At the TASK on r2SCAN+rVV10 geometries level, Br-substituted 2H-WS₂ (P63/mmc, 6.25% of the S sublattice, 2.3×10²¹ dopants/cm³) (bulk layered compound, periodic impurities in the neutral charge state, lattice vectors from r2SCAN+rVV10 before doping, SOC off) (remark: not checked against measurements; its carriers are neither clearly free nor bound) shows a ΔE_VBM (doped minus undoped, host cores aligned) of -0.052 eV, an unfolded weight at the valence band edge Ev of 97 % and a Br contribution to the valence band maximum of 0.4 %.

According to r²SCAN, InGaZnO₄ (R3m) with [H_O] = 7.7×10²⁰ cm⁻³ (1.56% of all O sites) (crystal with Ga and Zn in separate layers, periodic array of neutral dopants, site beside 1 Ga and 3 Zn, at the undoped r2SCAN lattice, no spin-orbit coupling) (remark: not checked against measurements) has a ΔE_VBM (doped minus undoped, host cores aligned) of -0.056 eV, an unfolded weight at the valence band edge Ev of 86 %, a H contribution to the valence band maximum of 0.0 %, a doping-induced conduction band edge shift (aligned at the host cores) of 0.100 eV, an unfolded spectral weight of the conduction band minimum of 95 % and a H share of the CB edge of 1.4 %.

At the TASK on r2SCAN geometries level, O-doped GaN (P63mc, 2.78% of N sites substituted, 1.2×10²¹ cm⁻³) (neutral dopants on a regular lattice, r2SCAN cell of the dopant-free crystal, SOC off) (remark: not checked against measurements) shows a ΔE_VBM (doped minus undoped, host cores aligned) of -0.056 eV, an unfolded weight at the valence band edge Ev of 95 %, an O contribution to the valence band maximum of 0.4 %, a doping-induced conduction band edge shift (aligned at the host cores) of -0.207 eV, an unfolded spectral weight of the conduction band minimum of 97 % and an O share of the CB edge of 2.3 %.

At the TASK on r2SCAN geometries level, InGaZnO₄ (space group R3m) doped with 1.4×10²¹ cm⁻³ Si on 11.1% of the Ga sites (non-SOC calculation, crystal with distinct Ga and Zn layers, ordered array of charge-neutral dopants, undoped lattice constants from r2SCAN) (remark: not checked against measurements) shows a ΔE_VBM (doped minus undoped, host cores aligned) of -0.082 eV, an unfolded weight at the valence band edge Ev of 97 %, a Si contribution to the valence band maximum of 0.1 %, a doping-induced conduction band edge shift (aligned at the host cores) of -0.102 eV, an unfolded spectral weight of the conduction band minimum of 99 % and a Si share of the CB edge of 1.3 %.

At the TASK on r2SCAN geometries level, SiC (polytype 4H, P63mc) with 7.6×10²⁰ cm⁻³ of Ga impurities at 1.56% occupancy of the Si sublattice (neutral impurity under periodic boundary conditions, hexagonal-layer site surrounded by 4 C, site-symmetry group 3m, cell held at the undoped r2SCAN lattice, without spin-orbit coupling) (remark: not checked against measurements; another form is close in energy, and other methods may prefer it) shows a ΔE_VBM (doped minus undoped, host cores aligned) of 0.100 eV, an unfolded weight at the valence band edge Ev of 85 %, a Ga contribution to the valence band maximum of 3.4 %, a doping-induced conduction band edge shift (aligned at the host cores) of 0.057 eV, an unfolded spectral weight of the conduction band minimum of 99 % and a Ga share of the CB edge of 0.6 %.

According to LAK on r2SCAN geometries, the F-43m SiGe host with indium incorporated at 3.7% of the germanium lattice positions (8.7×10²⁰ cm⁻³) (long-range-ordered alloy, regularly spaced neutral dopants, constrained to the pristine r2SCAN cell, no SO coupling) (remark: not checked against measurements) has a ΔE_VBM (doped minus undoped, host cores aligned) of 0.239 eV, an unfolded weight at the valence band edge Ev of 81 %, an In contribution to the valence band maximum of 9.4 %, a doping-induced conduction band edge shift (aligned at the host cores) of 0.064 eV, an unfolded spectral weight of the conduction band minimum of 97 % and an In share of the CB edge of 1.5 %.

At the HSE06 on r2SCAN+rVV10 geometries level, Ta-doped 2H-MoS₂ (P63/mmc) with 4.17% of Mo sites substituted (7.7×10²⁰ cm⁻³) (bulk layered compound, periodic impurities in the neutral charge state, lattice vectors from r2SCAN+rVV10 before doping, SOC off) (remark: not checked against measurements) shows a ΔE_VBM (doped minus undoped, host cores aligned) of 0.139 eV, an unfolded weight at the valence band edge Ev of 96 %, a Ta contribution to the valence band maximum of 2.4 %, a doping-induced conduction band edge shift (aligned at the host cores) of 0.037 eV, an unfolded spectral weight of the conduction band minimum of 97 % and a Ta share of the CB edge of 0.3 %.

At the LAK on r2SCAN geometries level, germanium-doped P6₃mc ZnO with 1.39% substitution on the zinc sublattice (5.9×10²⁰ dopant atoms/cm³) (neutral dopants on a regular lattice, r2SCAN cell of the dopant-free crystal, SOC off) (remark: not checked against measurements) shows a ΔE_VBM (doped minus undoped, host cores aligned) of -0.017 eV, an unfolded weight at the valence band edge Ev of 94 %, a Ge contribution to the valence band maximum of 0.0 %, a doping-induced conduction band edge shift (aligned at the host cores) of -0.107 eV, an unfolded spectral weight of the conduction band minimum of 96 % and a Ge share of the CB edge of 2.1 %.

According to r²SCAN, heavily scandium-doped β-Ga₂O₃ (C2/m) with dopants occupying 8.33% of the gallium sites (3.2×10²¹ atoms/cm³) (uncharged dopants in a regular array, each next to 6 oxygen atoms, r2SCAN lattice as before doping, SOC ignored) (remark: not checked against measurements) has a ΔE_VBM (doped minus undoped, host cores aligned) of -0.042 eV, an unfolded weight at the valence band edge Ev of 97 %, a Sc contribution to the valence band maximum of 0.3 %, a doping-induced conduction band edge shift (aligned at the host cores) of 0.273 eV, an unfolded spectral weight of the conduction band minimum of 93 % and a Sc share of the CB edge of 1.5 %.

At the HSE06 on r2SCAN geometries level, the F-43m GaAs host with silicon incorporated at 3.7% of the gallium lattice positions (8.1×10²⁰ cm⁻³) (neutral dopants on a regular lattice, r2SCAN cell of the dopant-free crystal, SOC off) (remark: not checked against measurements) shows a ΔE_VBM (doped minus undoped, host cores aligned) of -0.065 eV, an unfolded weight at the valence band edge Ev of 98 %, a Si contribution to the valence band maximum of 0.4 %, a doping-induced conduction band edge shift (aligned at the host cores) of -0.223 eV, an unfolded spectral weight of the conduction band minimum of 79 % and a Si share of the CB edge of 7.8 %.

At the HSE06 on r2SCAN geometries level, the F-43m GaAs host with tin incorporated at 3.7% of the gallium lattice positions (8.1×10²⁰ cm⁻³) (neutral dopants on a regular lattice, r2SCAN cell of the dopant-free crystal, SOC off) (remark: not checked against measurements) shows a ΔE_VBM (doped minus undoped, host cores aligned) of -0.052 eV, an unfolded weight at the valence band edge Ev of 99 %, a Sn contribution to the valence band maximum of 1.1 %, a doping-induced conduction band edge shift (aligned at the host cores) of -0.139 eV, an unfolded spectral weight of the conduction band minimum of 91 % and a Sn share of the CB edge of 6.5 %.

According to HSE06 on r2SCAN geometries, crystalline SiGe (F-43m) containing 6.25 Al_Ge impurities per hundred Ge sites (1.5×10²¹ cm⁻³) (long-range-ordered alloy, regularly spaced neutral dopants, constrained to the pristine r2SCAN cell, no SO coupling) (remark: not checked against measurements) has a ΔE_VBM (doped minus undoped, host cores aligned) of 0.162 eV, an unfolded weight at the valence band edge Ev of 96 %, an Al contribution to the valence band maximum of 3.4 %, a doping-induced conduction band edge shift (aligned at the host cores) of 0.066 eV, an unfolded spectral weight of the conduction band minimum of 98 % and an Al share of the CB edge of 1.8 %.

At the TASK on r2SCAN geometries level, InGaZnO₄ (space group R3m) doped with 1.4×10²¹ cm⁻³ Zr on 11.1% of the In sites (non-SOC calculation, crystal with distinct Ga and Zn layers, ordered array of charge-neutral dopants, undoped lattice constants from r2SCAN) (remark: not checked against measurements) shows a ΔE_VBM (doped minus undoped, host cores aligned) of -0.011 eV, an unfolded weight at the valence band edge Ev of 98 %, a Zr contribution to the valence band maximum of 0.0 %, a doping-induced conduction band edge shift (aligned at the host cores) of 0.029 eV, an unfolded spectral weight of the conduction band minimum of 97 % and a Zr share of the CB edge of 0.7 %.

At the HSE06 on r2SCAN geometries level, bulk SnO₂ (P42/mnm) in which Cl substitutes for 3.12 mol% of the O (dopant density 1.7×10²¹ cm⁻³) (periodically repeated neutral impurities of C2v symmetry, r2SCAN lattice of the pure host, spin-orbit coupling not included) (remark: not checked against measurements; another form is close in energy, and other methods may prefer it) shows a ΔE_VBM (doped minus undoped, host cores aligned) of -0.025 eV, an unfolded weight at the valence band edge Ev of 94 %, a Cl contribution to the valence band maximum of 2.8 %, a doping-induced conduction band edge shift (aligned at the host cores) of -0.182 eV, an unfolded spectral weight of the conduction band minimum of 98 % and a Cl share of the CB edge of 1.5 %.

At the HSE06 on r2SCAN+rVV10 geometries level, 2H-WS2 (P63/mmc) with Cl on 6.25% of the S sites (2.3×10²¹ cm⁻³) (bulk layered crystal, periodic array of neutral dopants, at the undoped r2SCAN+rVV10 lattice, no spin-orbit coupling) (remark: not checked against measurements) shows a ΔE_VBM (doped minus undoped, host cores aligned) of -0.083 eV, an unfolded weight at the valence band edge Ev of 96 %, a Cl contribution to the valence band maximum of 0.5 %, a doping-induced conduction band edge shift (aligned at the host cores) of -0.321 eV, an unfolded spectral weight of the conduction band minimum of 78 % and a Cl share of the CB edge of 4.3 %.

According to TASK on r2SCAN geometries, InGaZnO₄ (space group R3m) doped with 1.4×10²¹ cm⁻³ Si on 11.1% of the In sites (non-SOC calculation, crystal with distinct Ga and Zn layers, ordered array of charge-neutral dopants, undoped lattice constants from r2SCAN) (remark: not checked against measurements) has a ΔE_VBM (doped minus undoped, host cores aligned) of 0.018 eV, an unfolded weight at the valence band edge Ev of 96 %, a Si contribution to the valence band maximum of 0.0 %, a doping-induced conduction band edge shift (aligned at the host cores) of -0.155 eV, an unfolded spectral weight of the conduction band minimum of 98 % and a Si share of the CB edge of 1.5 %.

According to TASK on r2SCAN geometries, 3C-SiC (F-43m) with N on 1.56% of the Si sites (7.6×10²⁰ cm⁻³) (periodic array of neutral dopants, at the undoped r2SCAN lattice, site symmetry 3m, no spin-orbit coupling) (remark: not checked against measurements) has a ΔE_VBM (doped minus undoped, host cores aligned) of 0.004 eV, an unfolded weight at the valence band edge Ev of 83 %, a N contribution to the valence band maximum of 1.0 %, a valence-band-edge spin splitting ΔEv (minority − majority) of -0.092 eV, a doping-induced conduction band edge shift (aligned at the host cores) of 0.054 eV and an unfolded spectral weight of the conduction band minimum of 87 %.

According to r²SCAN, InGaZnO4 (R3m) with Sb on 6.25% of the In sites (7.7×10²⁰ cm⁻³) (crystal with Ga and Zn in separate layers, periodic array of neutral dopants, at the undoped r2SCAN lattice, no spin-orbit coupling) (remark: not checked against measurements) has a ΔE_VBM (doped minus undoped, host cores aligned) of -0.005 eV, an unfolded weight at the valence band edge Ev of 99 % and a Sb contribution to the valence band maximum of 0.0 %.

According to r²SCAN, InGaZnO4 (R3m) with Hf on 25% of the In sites (3.1×10²¹ cm⁻³) (crystal with Ga and Zn in separate layers, periodic array of neutral dopants, at the undoped r2SCAN lattice, no spin-orbit coupling) (remark: not checked against measurements) has a ΔE_VBM (doped minus undoped, host cores aligned) of 0.032 eV, an unfolded weight at the valence band edge Ev of 98 %, a Hf contribution to the valence band maximum of 0.1 %, a doping-induced conduction band edge shift (aligned at the host cores) of 0.107 eV, an unfolded spectral weight of the conduction band minimum of 97 % and a Hf share of the CB edge of 2.7 %.

At the TASK on r2SCAN geometries level, antimony-doped P6₃mc ZnO with 1.39% substitution on the zinc sublattice (5.9×10²⁰ dopant atoms/cm³) (without spin-orbit coupling, r2SCAN cell size and shape kept as before doping, periodically spaced neutral dopants, local point group 3m) (remark: not checked against measurements; another form is close in energy, and other methods may prefer it) shows a ΔE_VBM (doped minus undoped, host cores aligned) of -0.008 eV, an unfolded weight at the valence band edge Ev of 96 %, a Sb contribution to the valence band maximum of 0.0 %, a doping-induced conduction band edge shift (aligned at the host cores) of 0.200 eV, an unfolded spectral weight of the conduction band minimum of 82 % and a Sb share of the CB edge of 5.4 %.

At the LAK on r2SCAN geometries level, heavily indium-doped β-Ga₂O₃ (C2/m) with dopants occupying 4.17% of the gallium sites (1.6×10²¹ atoms/cm³) (dopants: neutral and periodic, site neighbors: 6 O, lattice: undoped r2SCAN, site symmetry: m, SOC: off) (remark: not checked against measurements) shows a ΔE_VBM (doped minus undoped, host cores aligned) of -0.013 eV, an unfolded weight at the valence band edge Ev of 97 %, an In contribution to the valence band maximum of 0.4 %, a doping-induced conduction band edge shift (aligned at the host cores) of 0.021 eV, an unfolded spectral weight of the conduction band minimum of 99 % and an In share of the CB edge of 3.5 %.

According to r²SCAN, heavily doped Ge (Fd-3m) with Sb substituting for 1.56% of the host atoms (6.8×10²⁰ cm⁻³) (periodic neutral impurities, r2SCAN lattice of the undoped host, spin-orbit coupling neglected, conduction band minimum taken at the L point) (remark: not checked against measurements) has a ΔE_VBM (doped minus undoped, host cores aligned) of -0.054 eV, an unfolded weight at the valence band edge Ev of 99 %, a Sb contribution to the valence band maximum of 2.3 %, a doping-induced conduction band edge shift (aligned at the host cores) of -0.054 eV, an unfolded spectral weight of the conduction band minimum of 99 % and a Sb share of the CB edge of 2.4 %.

At the LAK on r2SCAN geometries level, heavily Al-doped 4H-SiC (P6_3mc) with 6.25% substitution on the Si sublattice (3.0×10²¹ cm⁻³) (neutral impurity under periodic boundary conditions, hexagonal-layer site surrounded by 4 C, site-symmetry group 3m, cell held at the undoped r2SCAN lattice, without spin-orbit coupling) (remark: not checked against measurements; another form is close in energy, and other methods may prefer it) shows a ΔE_VBM (doped minus undoped, host cores aligned) of 0.225 eV, an unfolded weight at the valence band edge Ev of 77 %, an Al contribution to the valence band maximum of 5.9 %, a doping-induced conduction band edge shift (aligned at the host cores) of 0.130 eV, an unfolded spectral weight of the conduction band minimum of 99 % and an Al share of the CB edge of 1.7 %.

At the HSE06 on r2SCAN+rVV10 geometries level, 2H-MoTe2 (P63/mmc) with Nb on 12.5% of the Mo sites (1.6×10²¹ cm⁻³) (bulk layered crystal, periodic array of neutral dopants, at the undoped r2SCAN+rVV10 lattice, no spin-orbit coupling) (remark: not checked against measurements) shows a ΔE_VBM (doped minus undoped, host cores aligned) of 0.171 eV, an unfolded weight at the valence band edge Ev of 94 %, a Nb contribution to the valence band maximum of 8.1 %, a valence-band-edge spin splitting ΔEv (minority − majority) of 0.055 eV, a doping-induced conduction band edge shift (aligned at the host cores) of 0.081 eV and an unfolded spectral weight of the conduction band minimum of 95 %.

At the LAK on r2SCAN geometries level, crystalline SiGe (F-43m) containing 6.25 Bi_Si impurities per hundred Si sites (1.5×10²¹ cm⁻³) (long-range-ordered alloy, regularly spaced neutral dopants, constrained to the pristine r2SCAN cell, no SO coupling) (remark: not checked against measurements) shows a ΔE_VBM (doped minus undoped, host cores aligned) of -0.027 eV, an unfolded weight at the valence band edge Ev of 96 %, a Bi contribution to the valence band maximum of 6.2 %, a doping-induced conduction band edge shift (aligned at the host cores) of -0.150 eV, an unfolded spectral weight of the conduction band minimum of 83 % and a Bi share of the CB edge of 9.9 %.

According to r²SCAN, the F-43m GaAs host with carbon incorporated at 1.56% of the gallium lattice positions (3.4×10²⁰ cm⁻³) (neutral dopants on a regular lattice, r2SCAN cell of the dopant-free crystal, SOC off) (remark: not checked against measurements; its carriers are neither clearly free nor bound) has a ΔE_VBM (doped minus undoped, host cores aligned) of -0.013 eV, an unfolded weight at the valence band edge Ev of 98 % and a C contribution to the valence band maximum of 0.2 %.

At the HSE06 on r2SCAN geometries level, GaAs (F-43m) with C on 3.12% of the Ga sites (6.9×10²⁰ cm⁻³) (periodic array of neutral dopants, at the undoped r2SCAN lattice, no spin-orbit coupling) (remark: not checked against measurements; its carriers are neither clearly free nor bound) shows a ΔE_VBM (doped minus undoped, host cores aligned) of -0.026 eV, an unfolded weight at the valence band edge Ev of 97 % and a C contribution to the valence band maximum of 0.6 %.

According to HSE06 on r2SCAN geometries, the F-43m InP host with carbon incorporated at 3.7% of the phosphorus lattice positions (7.3×10²⁰ cm⁻³) (periodic impurity array (q = 0), undoped r2SCAN+rVV10 latt. params., w/o SOC) (remark: not checked against measurements) has a ΔE_VBM (doped minus undoped, host cores aligned) of 0.076 eV, an unfolded weight at the valence band edge Ev of 99 %, a C contribution to the valence band maximum of 3.1 %, a doping-induced conduction band edge shift (aligned at the host cores) of -0.086 eV, an unfolded spectral weight of the conduction band minimum of 94 % and a C share of the CB edge of 3.6 %.

At the HSE06 on r2SCAN geometries level, tellurium-doped Si₃Ge (P-4m2) with [Te_Si] = 1.5×10²¹ cm⁻³ (4.17% of that sublattice) (ordered alloy, periodic array of neutral dopants, site beside 2 Si and 2 Ge, at the undoped r2SCAN lattice, site symmetry mm2, no spin-orbit coupling) (remark: not checked against measurements; another form is close in energy, and other methods may prefer it) shows a ΔE_VBM (doped minus undoped, host cores aligned) of -0.179 eV, an unfolded weight at the valence band edge Ev of 94 %, a Te contribution to the valence band maximum of 5.5 %, a doping-induced conduction band edge shift (aligned at the host cores) of -0.189 eV, an unfolded spectral weight of the conduction band minimum of 93 % and a Te share of the CB edge of 4.4 %.

At the TASK on r2SCAN geometries level, the P42/mnm phase of SnO₂ in which chlorine substitutes for 1.04% of the oxygen atoms (5.7×10²⁰ dopants per cm³) (periodically repeated neutral impurities of C2v symmetry, r2SCAN lattice of the pure host, spin-orbit coupling not included) (remark: not checked against measurements; another form is close in energy, and other methods may prefer it) shows a ΔE_VBM (doped minus undoped, host cores aligned) of -0.015 eV, an unfolded weight at the valence band edge Ev of 97 %, a Cl contribution to the valence band maximum of 0.3 %, a doping-induced conduction band edge shift (aligned at the host cores) of -0.032 eV, an unfolded spectral weight of the conduction band minimum of 99 % and a Cl share of the CB edge of 0.6 %.

According to LAK on r2SCAN geometries, the F-43m InAs host with carbon incorporated at 1.56% of the arsenic lattice positions (2.8×10²⁰ cm⁻³) (periodic impurity array (q = 0), undoped r2SCAN+rVV10 latt. params., w/o SOC) (remark: not checked against measurements) has a ΔE_VBM (doped minus undoped, host cores aligned) of 0.019 eV, an unfolded weight at the valence band edge Ev of 99 %, a C contribution to the valence band maximum of 1.2 %, a doping-induced conduction band edge shift (aligned at the host cores) of -0.035 eV, an unfolded spectral weight of the conduction band minimum of 98 % and a C share of the CB edge of 1.2 %.

At the LAK on r2SCAN geometries level, aluminum-doped P6₃mc ZnO with 2.08% substitution on the zinc sublattice (8.8×10²⁰ dopant atoms/cm³) (neutral dopants on a regular lattice, r2SCAN cell of the dopant-free crystal, SOC off) (remark: not checked against measurements) shows a ΔE_VBM (doped minus undoped, host cores aligned) of -0.035 eV, an unfolded weight at the valence band edge Ev of 92 %, an Al contribution to the valence band maximum of 0.0 %, a doping-induced conduction band edge shift (aligned at the host cores) of -0.031 eV, an unfolded spectral weight of the conduction band minimum of 100 % and an Al share of the CB edge of 0.7 %.